Mg4STe3 [P3m1] by PET-OMat-S (machine-learned potential) -> Hill-averaged shear modulus G_H 12.04 GPa, VRH-averaged elastic modulus E 32.59 GPa, elastic tensor component C11 54.12 GPa, elastic tensor component C12 30.21 GPa, elastic tensor component C13 26.21 GPa, elastic tensor component C33 58.98 GPa
Pt6AuBi [Fm-3m, No. 225] by PET-OMat-S (machine-learned potential) -> Hill-averaged shear modulus G_H 24.24 GPa, VRH-averaged elastic modulus E 69.64 GPa, elastic tensor component C11 197.2 GPa, elastic tensor component C12 176.1 GPa, elastic tensor component C44 41.80 GPa, Poisson's ratio (Voigt–Reuss–Hill average) 0.437
Ca3Zn3BiAs2H3 [R3, No. 146] by PET-OMat-S (machine-learned potential) -> Hill-averaged shear modulus G_H 26.61 GPa, VRH-averaged elastic modulus E 67.01 GPa, elastic tensor component C11 101.9 GPa, elastic tensor component C12 41.78 GPa, elastic tensor component C13 24.72 GPa, elastic tensor component C33 56.21 GPa
Hf5AlC2 [P-6m2, No. 187] by PET-OMAD-S (machine-learned potential) -> Hill-averaged shear modulus G_H 71.70 GPa, VRH-averaged elastic modulus E 179.7 GPa, elastic tensor component C11 238.2 GPa, elastic tensor component C12 75.14 GPa, elastic tensor component C13 65.53 GPa, elastic tensor component C33 206.5 GPa
Zn5Tl2S8 [I-4m2, No. 119] by PET-OMat-S (machine-learned potential) -> Hill-averaged shear modulus G_H 23.99 GPa, VRH-averaged elastic modulus E 61.70 GPa, elastic tensor component C11 86.85 GPa, elastic tensor component C12 18.62 GPa, elastic tensor component C13 38.05 GPa, elastic tensor component C33 69.00 GPa
Rb2MgCdAs2 [P-4m2, No. 115] by PET-OMAD-S (machine-learned potential) -> Hill-averaged shear modulus G_H 15.98 GPa, VRH-averaged elastic modulus E 39.43 GPa, elastic tensor component C11 59.40 GPa, elastic tensor component C12 8.97 GPa, elastic tensor component C13 14.01 GPa, elastic tensor component C33 34.41 GPa
Cu2CrGaO4 [C2/m] by PET-OMat-S (machine-learned potential) -> Hill-averaged shear modulus G_H 49.05 GPa, VRH-averaged elastic modulus E 132.3 GPa, Poisson's ratio (Voigt–Reuss–Hill average) 0.349, polycrystalline P-wave velocity 6.096 km s⁻¹, transverse sound velocity v_t of the polycrystalline aggregate 2.938 km s⁻¹, θ_D from elastic constants 436.6 K
SnGe2S6 [C2/c, No. 15] by MACE-MPA-0+D3(BJ) (machine-learned potential) -> Hill-averaged shear modulus G_H 14.73 GPa, VRH-averaged elastic modulus E 36.47 GPa, Poisson's ratio (Voigt–Reuss–Hill average) 0.238, polycrystalline P-wave velocity 3.492 km s⁻¹, transverse sound velocity v_t of the polycrystalline aggregate 2.048 km s⁻¹, θ_D from elastic constants 234.4 K
YLu5Ru4In2 [I4/mmm, No. 139] by PET-MAD-S 1.6 (machine-learned potential) -> Hill-averaged shear modulus G_H 48.01 GPa, VRH-averaged elastic modulus E 123.2 GPa, Γ-point frequency of the computational cell's topmost phonon branch 193.6 1/cm, mixing energy relative to Y3Ru2In and Lu3Ru2In in the P4/mmm structure 8.691 meV/atom, Poisson's ratio (Voigt–Reuss–Hill average) 0.283, polycrystalline P-wave velocity 3.825 km s⁻¹
LuSc3In2N6 [P3m1, No. 156] by PET-OMat-S (machine-learned potential) -> Hill-averaged shear modulus G_H 116.9 GPa, VRH-averaged elastic modulus E 288.5 GPa, elastic tensor component C11 355.1 GPa, elastic tensor component C12 103.1 GPa, elastic tensor component C13 88.14 GPa, elastic tensor component C33 358.9 GPa
GaAl4As5 [I-4m2, No. 119] by MACE-MPA-0 (machine-learned potential) -> Hill-averaged shear modulus G_H 34.80 GPa, VRH-averaged elastic modulus E 91.28 GPa, Poisson's ratio (Voigt–Reuss–Hill average) 0.312, Vickers hardness predicted by an empirical model 5.254 GPa, polycrystalline P-wave velocity 5.701 km s⁻¹, transverse sound velocity v_t of the polycrystalline aggregate 2.983 km s⁻¹
Sr4As2BrI [R-3m, No. 166] by PET-OMat-S (machine-learned potential) -> Hill-averaged shear modulus G_H 15.45 GPa, VRH-averaged elastic modulus E 38.51 GPa, elastic tensor component C11 53.26 GPa, elastic tensor component C12 15.33 GPa, elastic tensor component C13 14.33 GPa, elastic tensor component C33 36.95 GPa
CuAl5O8 [F-43m] by MACE-MPA-0 (machine-learned potential) -> Hill-averaged shear modulus G_H 94.55 GPa, VRH-averaged elastic modulus E 246.6 GPa, elastic tensor component C11 300.9 GPa, elastic tensor component C12 163.8 GPa, elastic tensor component C44 117.3 GPa, Γ-point frequency of the computational cell's topmost phonon branch 762.2 1/cm
Zr3GeO8 [P-43m, No. 215] by DFT-PBEsol -> Hill-averaged shear modulus G_H 96.50 GPa, VRH-averaged elastic modulus E 254.4 GPa, elastic tensor component C11 393.9 GPa, elastic tensor component C12 152.9 GPa, elastic tensor component C44 83.14 GPa
CaNiLiGa [R3m, No. 160] by PET-OMat-S (machine-learned potential) -> Hill-averaged shear modulus G_H 19.28 GPa, VRH-averaged elastic modulus E 50.30 GPa, elastic tensor component C11 97.47 GPa, elastic tensor component C12 54.32 GPa, elastic tensor component C13 22.45 GPa, elastic tensor component C33 43.03 GPa
MgHgTe2 [P3m1] by DFT-PBEsol -> Hill-averaged shear modulus G_H 12.26 GPa, VRH-averaged elastic modulus E 33.27 GPa, elastic tensor component C11 57.15 GPa, elastic tensor component C12 33.51 GPa, elastic tensor component C13 26.18 GPa
CaZnPN [P4/nmm, No. 129] by MACE-MPA-0 (machine-learned potential) -> Hill-averaged shear modulus G_H 29.42 GPa, VRH-averaged elastic modulus E 78.39 GPa, elastic tensor component C11 121.8 GPa, elastic tensor component C12 34.06 GPa, elastic tensor component C13 61.15 GPa, elastic tensor component C33 163.7 GPa
Cu2GeCl6 [R-3] by DFT (LDA) -> Hill-averaged shear modulus G_H 15.23 GPa, VRH-averaged elastic modulus E 39.51 GPa, elastic tensor component C11 78.25 GPa, elastic tensor component C12 38.92 GPa, elastic tensor component C13 11.97 GPa
VGaF6 [R-3, No. 148] by CHGNet 0.3.0 (machine-learned potential) -> Hill-averaged shear modulus G_H 26.21 GPa, VRH-averaged elastic modulus E 57.62 GPa, elastic tensor component C11 52.20 GPa, elastic tensor component C12 -12.85 GPa, elastic tensor component C13 26.16 GPa, elastic tensor component C33 79.20 GPa
Sn2HfS3Se3 [P3m1, No. 156] by PET-OMat-S+D3(BJ) (machine-learned potential) -> Hill-averaged shear modulus G_H 22.25 GPa, VRH-averaged elastic modulus E 55.78 GPa, elastic tensor component C11 122.5 GPa, elastic tensor component C12 33.66 GPa, elastic tensor component C13 12.53 GPa, elastic tensor component C33 38.24 GPa
YCr2Ga2C [P4/mmm, No. 123] by PET-OMat-S (machine-learned potential) -> Hill-averaged shear modulus G_H 89.62 GPa, VRH-averaged elastic modulus E 219.8 GPa, elastic tensor component C11 309.0 GPa, elastic tensor component C12 60.93 GPa, elastic tensor component C13 69.08 GPa, elastic tensor component C33 206.4 GPa
Sn3WS2Se3 [P3m1, No. 156] by rVV10 -> Hill-averaged shear modulus G_H 15.67 GPa, VRH-averaged elastic modulus E 40.73 GPa, elastic tensor component C11 83.74 GPa, elastic tensor component C12 31.31 GPa, elastic tensor component C13 17.86 GPa, elastic tensor component C33 36.07 GPa
Ga3AlBi3As [Pm, No. 6] by hybrid DFT (HSE06) -> Hill-averaged shear modulus G_H 28.74 GPa, VRH-averaged elastic modulus E 71.90 GPa, Poisson's ratio (Voigt–Reuss–Hill average) 0.251, polycrystalline P-wave velocity 3.626 km s⁻¹, transverse sound velocity v_t of the polycrystalline aggregate 2.091 km s⁻¹, θ_D from elastic constants 223.4 K
Mg2CdZnO4 [P-4m2, No. 115] by DFT-PBEsol -> Hill-averaged shear modulus G_H 34.15 GPa, VRH-averaged elastic modulus E 93.75 GPa, elastic tensor component C11 189.8 GPa, elastic tensor component C12 68.93 GPa, elastic tensor component C13 111.7 GPa
K2Ca2BiAs [P4mm, No. 99] by DFT (LDA) -> Hill-averaged shear modulus G_H 10.64 GPa, VRH-averaged elastic modulus E 27.49 GPa, elastic tensor component C11 44.28 GPa, elastic tensor component C12 3.96 GPa, elastic tensor component C13 16.03 GPa
Ga2Ge2O7 [Fd-3m, No. 227] by DFT-PBEsol -> Hill-averaged shear modulus G_H 64.06 GPa, VRH-averaged elastic modulus E 175.1 GPa, elastic tensor component C11 461.2 GPa, elastic tensor component C12 98.08 GPa, elastic tensor component C44 26.16 GPa, Γ-point frequency of the computational cell's topmost phonon branch 862.5 1/cm
ZnHfO3 [R-3, No. 148] by MACE-MPA-0 (machine-learned potential) -> Hill-averaged shear modulus G_H 24.77 GPa, VRH-averaged elastic modulus E 70.52 GPa, elastic tensor component C11 268.1 GPa, elastic tensor component C12 148.3 GPa, elastic tensor component C13 89.87 GPa, elastic tensor component C33 212.3 GPa
B4AsP3 [P63mc, No. 186] by PET-MAD-S 1.6 (machine-learned potential) -> Hill-averaged shear modulus G_H 148.2 GPa, VRH-averaged elastic modulus E 340.3 GPa, elastic tensor component C11 378.1 GPa, elastic tensor component C12 71.44 GPa, elastic tensor component C13 31.13 GPa, elastic tensor component C33 426.3 GPa
V3W5 [Im-3m, No. 229] by PET-MAD-S 1.6 (machine-learned potential) -> Hill-averaged shear modulus G_H 93.56 GPa, VRH-averaged elastic modulus E 244.9 GPa, elastic tensor component C11 339.5 GPa, elastic tensor component C12 150.7 GPa, elastic tensor component C44 93.01 GPa, Poisson's ratio (Voigt–Reuss–Hill average) 0.309
Nb3Ru [Fm-3m, No. 225] by PET-OMAD-S (machine-learned potential) -> Hill-averaged shear modulus G_H 75.63 GPa, VRH-averaged elastic modulus E 201.6 GPa, elastic tensor component C11 344.1 GPa, elastic tensor component C12 129.0 GPa, elastic tensor component C44 59.57 GPa, Poisson's ratio (Voigt–Reuss–Hill average) 0.333
MgLuCu2 [Fm-3m, No. 225] by SevenNet-l3i5 (machine-learned potential) -> Hill-averaged shear modulus G_H 28.67 GPa, VRH-averaged elastic modulus E 76.97 GPa, elastic tensor component C11 117.2 GPa, elastic tensor component C12 63.32 GPa, elastic tensor component C44 29.89 GPa, Poisson's ratio (Voigt–Reuss–Hill average) 0.342
Sc2C [R-3m, No. 166] by PET-OMAD-S (machine-learned potential) -> Hill-averaged shear modulus G_H 30.00 GPa, VRH-averaged elastic modulus E 78.49 GPa, elastic tensor component C11 164.1 GPa, elastic tensor component C12 47.90 GPa, elastic tensor component C13 26.25 GPa, elastic tensor component C33 105.4 GPa